PET-OMAD-S (machine-learned potential) gives Na2CdSnSe4 (space group C2/m) (-0.75% biaxial strain in the (010) plane) a strain energy of 0.633 meV atom⁻¹ and an average in-plane stress (tensile positive) of -0.564 GPa.

PET-OMat-S (machine-learned potential) gives Zn<sub>2</sub>InGaO<sub>5</sub> (space group P6<sub>3</sub>/mmc) (+3% equibiaxial strain in (0001), other strain components zero) a strain energy of 20.82 meV atom⁻¹ and an average in-plane stress (tensile positive) of 8.414 GPa.

GFN1-xTB (tight binding) predicts that ordered Ge<sub>0.375</sub>Si<sub>0.625</sub> (space group Cm) (+1.5% [100] uniaxial strain) has a strain energy of 1.965 meV atom⁻¹ and a σ (uniaxial, tension positive) of 1.835 GPa.

rev-vdW-DF2 gives Pb<sub>2</sub>SiC (space group Pmm2) (-2.4% [001] uniaxial strain) (remark: doubtful) a strain energy of 1.181 meV atom⁻¹.

MACE-MPA-0+D3(BJ) (machine-learned potential) gives ordered In<sub>0.5</sub>Ga<sub>0.5</sub>S<sub>0.5</sub>Se<sub>0.5</sub> (space group P3m1) (+3.6% biaxial strain parallel to (0001)) a strain energy of 20.33 meV atom⁻¹ and an average in-plane stress (tensile positive) of 3.277 GPa.

SevenNet-l3i5 (machine-learned potential) predicts that Ga<sub>3</sub>PAs<sub>2</sub> (space group Cm) (+2.4% [001] uniaxial strain, lateral dimensions fixed) has a strain energy of 4.138 meV atom⁻¹ and a σ (uniaxial, tension positive) of 2.426 GPa.

MACE-MPA-0 (machine-learned potential) gives CoPd (space group R-3m) (-1% uniaxial strain along [0001]) a strain energy of 1.319 meV atom⁻¹ and a σ (uniaxial, tension positive) of -3.139 GPa.

PBEsol gives MgCd<sub>2</sub>O<sub>3</sub> (space group P-3m1) (+2% biaxial strain parallel to (0001)) a strain energy of 6.526 meV atom⁻¹ and an average in-plane stress (tensile positive) of 4.457 GPa.

WC predicts that ordered Sc<sub>0.5</sub>In<sub>0.5</sub>N (space group R-3m) (-0.75% biaxial strain parallel to (0001)) has a strain energy of 1.905 meV atom⁻¹ and an average in-plane stress (tensile positive) of -3.389 GPa.

PET-OMAD-S (machine-learned potential) predicts that WMo<sub>5</sub>N<sub>6</sub> (space group C2/m) (+2% [010] uniaxial strain) has a strain energy of 4.192 meV atom⁻¹ and a σ (uniaxial, tension positive) of 6.865 GPa.

PET-MAD-S 1.6 (machine-learned potential) gives Ba<sub>2</sub>LaCu<sub>3</sub>O<sub>7</sub> (space group Pmmm) (+1% biaxial strain parallel to (001)) a strain energy of 2.231 meV atom⁻¹ and an average in-plane stress (tensile positive) of 2.585 GPa.

PET-OMat-S+D3(BJ) (machine-learned potential) predicts that In<sub>2</sub>GaSe<sub>3</sub> (space group C2/m) (-4.5% biaxial strain parallel to (001)) has a strain energy of 18.81 meV atom⁻¹ and an average in-plane stress (tensile positive) of -2.719 GPa.

PBE gives 19H-SiC (+2% biaxial strain parallel to (10-10)) a strain energy of 12.65 meV atom⁻¹ and an average in-plane stress (tensile positive) of 9.973 GPa.

PBE gives NbZrO<sub>4</sub> (space group P-4m2) (+1.2% biaxial strain parallel to (001)) a strain energy of 5.484 meV atom⁻¹ and an average in-plane stress (tensile positive) of 6.304 GPa.

PBE gives Fe (space group Fm-3m) (+3% biaxial strain parallel to (110)) (remark: doubtful) a strain energy of -8.878 meV atom⁻¹ and an average in-plane stress (tensile positive) of 8.432 GPa.

SevenNet-0 (machine-learned potential) predicts that rutile SnO<sub>2</sub> (space group P4<sub>2</sub>/mnm) (+3% [001] uniaxial strain) has a strain energy of 8.207 meV atom⁻¹ and a σ (uniaxial, tension positive) of 6.941 GPa.

revTPSS predicts that BiAlO3 (space group R3m) (+2.4% biaxial strain in the (0001) plane) has a strain energy of 14.03 meV atom⁻¹ and an average in-plane stress (tensile positive) of 8.340 GPa.

SevenNet-0+D3(BJ) (machine-learned potential) predicts that In<sub>3</sub>Se<sub>2</sub>S (space group Cm) (+3% biaxial strain parallel to (001)) has a strain energy of 12.62 meV atom⁻¹ and an average in-plane stress (tensile positive) of 2.193 GPa.

PBEsol predicts that ScTaO4 (space group Pnc2) (+0.8% uniaxial strain along [001]) has a strain energy of 0.383 meV atom⁻¹ and a σ (uniaxial, tension positive) of 1.377 GPa.

PBE predicts that alpha-GaPO<sub>4</sub> (-1% biaxial strain parallel to (0001)) has a strain energy of 0.911 meV atom⁻¹ and an average in-plane stress (tensile positive) of -0.722 GPa.

r2SCAN+D3(BJ) gives BiSbSeTe<sub>2</sub> (space group Cm) (+1.5% biaxial strain parallel to (001)) a strain energy of 2.256 meV atom⁻¹ and an average in-plane stress (tensile positive) of 0.755 GPa.

rVV10 gives Bi<sub>5</sub>SbSe<sub>2</sub>Te<sub>7</sub> (space group P3m1) (+1% biaxial strain parallel to (0001)) a strain energy of 1.320 meV atom⁻¹ and an average in-plane stress (tensile positive) of 0.611 GPa.

SevenNet-0 (machine-learned potential) predicts that cubic perovskite NaTaO<sub>3</sub> (+2% biaxial strain parallel to (001)) has a strain energy of 14.07 meV atom⁻¹ and an average in-plane stress (tensile positive) of 8.579 GPa.

Stillinger-Weber (force field) predicts that a two-dimensional structure of MoTe<sub>2</sub> (ε = +4.8% along the shortest lattice translation, zero transverse strain) has a strain energy of 21.22 meV atom⁻¹ and an in-plane uniaxial stress (+ tensile, − compressive) of 3.707 N/m.